{"formula": "InGaZnO4 in the amorphous state", "case": "O atom (bonded to 1 In, 2 Ga and 1 Zn; 3.43 Å from the defect) at interstitial H (charge +1; as a hydroxyl; nearest metals Ga at 2.4 Å, Zn at 2.4 Å, Zn at 2.5 Å, Zn at 2.8 Å and Ga at 2.9 Å)", "xc": "DFT-r2SCAN", "remark": "such values missed their lab check; a learned potential made the glass", "quadrupole coupling C_Q of ¹⁷O [MHz]": -2.55, "field-gradient asymmetry η": 0.61}